compound; space group; case; method; remark; density of electronic states g(E) within roughly 0.2 eV on either side of the Fermi level [states/eV per atom]
Cu3Ga2Pd4; -; thin film exposing the (10-10) face, around 7 Å in thickness, indices relative to the ordered structure's axes; mTASK; -; 0.309
Al2CaZn2 (100) surface; I4/mmm; 8.2 Å slab; PBEsol; doubtful; 0.454
N3NbZr3 (001) surface; Cmcm; 6.9 Å slab; HSE06; -; 0.442
AuCa4N2Sn (110) surface; Amm2; 4.3 Å slab; LDA; -; 0.436